Simulation summary

Si(100)-(2×1), with one H on each dimer atom, reaction Si-H* + InMe3 → Si-InMe2* + CH4 (ligand exchange on a hydrogen-ended surface), 1.18 nm² cell / HSE06-D3(BJ)//r²SCAN+rVV10 (remark: not checked against measurements) / Ea (relative to the adsorbed state) 1.07 eV / TS energy vs. separated reactants 0.48 eV / reverse barrier height with respect to the products in their adsorbed state 2.05 eV / Ea,overall incl. desorption (largest energy increase from any state to a later one) 1.07 eV
H-covered Ge(110), reaction H(g) + H* → H2(g) (abstraction by a radical) at a surface Ge atom, 1.36 nm² cell / r²SCAN+rVV10 (remark: this method missed its lab check on barriers; no saddle was found) / reaction barrier referenced to the starting point of the path 0.00 eV
clean a-Al₂O₃ slab, reaction HfCl4 → HfCl3* + Cl* (dissociative adsorption), calculated in a cell of 1.11 square nanometers / rev-vdW-DF2//r²SCAN+rVV10 (remark: r2SCAN+rVV10 missed its lab check on barriers; one patch of a glass that a learned potential made) / forward barrier from the adsorbed state 0.13 eV / energy of the transition state with respect to the infinitely separated reactants -2.72 eV / reverse barrier 0.27 eV
β-Si₃N₄ (0001) slab with 6.0 surface NH₂ and 6.0 surface NH per square nanometer, etch step (*N)2(*NH)SiF + CHF3(g) → (*N)2SiF2 + *NH(CHF2) (CHF3 breaking the Si-N back bond (to *NH)), simulation cell with a 1.50 nm² cross-section parallel to the surface / HSE06-D3(BJ)//r²SCAN+rVV10 with a ωB97M-V cluster correction (remark: r2SCAN+rVV10 missed its lab check on barriers) / activation energy Ea, referenced to the adsorbed state 4.79 eV / ETS relative to the separated reactants 4.46 eV / reverse barrier 1.64 eV / Ea,overall (largest rise from any state to a later one) 4.79 eV
amorphous SiOCN containing 11 atomic percent hydrogen (modeled as Si₄₀O₄₀N₁₈C₁₀H₁₄), reaction Si-C + NH3 → Si-NH2 + H-C of one molecule with one Si-C bond, for one representative 1.84 Å Si–C bond, attacked Si coordinated by 1 O and 3 C, leaving C by 2 H and 2 Si, at 105°, 109° and 114° to the breaking bond / PBE0-D3(BJ) on r²SCAN+rVV10 geometries (remark: barely checked against measurements; the glass is a bond-switching model; other bonds change too; probably about 0.2 eV too low, to judge by coupled cluster on molecules; includes the molecule's move from another atom, where it may react more easily) / Ea (from the molecule's lowest state next to the bond) 3.17 eV
hydroxylated (101) surface of α-cristobalite SiO₂, 4.9 OH nm⁻², all single silanols, reaction O-MoCl4* + MeOH → O-MoCl3(OMe)* + HCl (co-reactant's ligand exchange; following O-H* + MoCl5 → O-MoCl4* + HCl; the grafted Mo is bonded to one O of the surface), cell cross-section 1.63 nm² parallel to the surface / HSE06-D3(BJ)//r²SCAN+rVV10 with a ωB97M-V cluster correction (remark: r2SCAN+rVV10 missed its lab check on barriers; the saddle may be that of another motion) / Ea (relative to the adsorbed state) 0.85 eV / TS energy vs. separated reactants -0.25 eV / reverse barrier height with respect to the products in their adsorbed state 0.07 eV / Ea,overall incl. desorption (largest energy increase from any state to a later one) 1.25 eV
bare NiO(100), etch step *OH + *OH → *O + H2O(g) (H2O forming from OH and a neighbouring OH; once the site has reacted with 2 HCl), 1.38 nm² cell / rev-vdW-DF2//r²SCAN+rVV10 (remark: not checked against measurements; no Hubbard U; the initial surface may have a lower form) / barrier height 0.78 eV / energy barrier of the back reaction from the adsorbed products -0.02 eV
Cu₂O(100) with 5.6 bridging OH per 100 Å² (model for the native oxide on copper), reaction [C4H9O3P]H* + MoCl5 → [C4H9O3P]MoCl4* + HCl at a full inhibitor layer of butylphosphonic acid (bound by BuPO3H2 + OH* → PC4H10O3* + H2O; 5.6 per nm²), less one molecule per cell,, cell footprint 1.43 nm² / optB88-vdW//r²SCAN+rVV10 (remark: not checked against measurements; from a constrained structure, not a true saddle; its electronic state is in doubt; the adsorbed precursor is ionized, so this holds only at about one per cell; the reference layer relaxed to a lower form; the true top may be higher) / activation energy Ea referenced to the adsorbed state 2.16 eV
2×1-reconstructed Si(001) with rebonded SB steps and no spectator adsorbates, reaction CH3* + H* → CH4(g) (recombinative desorption) at two neighbouring rebonded atoms at a step's foot (Si-CH3 and Ge-H), cell cross-section 4.73 nm² parallel to the surface / HSE06-D3(BJ)//r²SCAN+rVV10 (remark: r2SCAN+rVV10 missed its lab check on barriers; its electronic state is in doubt; the steps were kept buckled, though a level form with spins is lower in some methods) / forward activation energy 2.64 eV
clean W(110) surface, reaction Hacac → C5H7O2* + H* (by C-H scission; Hacac = acetylacetone (enol)), cell footprint 1.13 nm² / RPBE//r²SCAN+rVV10 (remark: r2SCAN+rVV10 missed its lab check on barriers) / activation energy Ea referenced to the adsorbed state 0.20 eV / apparent activation energy relative to the separated reactants -0.45 eV
InF₃(011̄2) surface, ligand transfer F* + Si(CH3)4 → CH3* + SiF(CH3)3, which hands CH3 to a top In atom (originally bonded to 6 F), simulation cell with a 1.17 nm² cross-section parallel to the surface / rev-vdW-DF2//r²SCAN+rVV10 (remark: r2SCAN+rVV10 missed its lab check on barriers; a lower path may exist) / activation energy Ea, referenced to the adsorbed state 0.75 eV / ETS relative to the separated reactants 0.42 eV / energy barrier of the back reaction from the adsorbed products 1.51 eV / Ea,overall (largest rise from any state to a later one, incl. desorption) 0.85 eV
hydroxylated β-Ga₂O₃(010) surface (5.8 terminal OH nm⁻², 5.8 bridging OH nm⁻²), reaction O-H* + InEt3 → O-InEt2* + C2H6 (first ligand exchange), cell cross-section 1.37 nm² parallel to the surface / HSE06-D3(BJ)//r²SCAN+rVV10 (remark: r2SCAN+rVV10 missed its lab check on barriers) / Ea (relative to the adsorbed state) 0.60 eV / TS energy vs. separated reactants -0.68 eV / reverse barrier height with respect to the products in their adsorbed state 1.60 eV / Ea,overall incl. desorption (largest energy increase from any state to a later one) 0.60 eV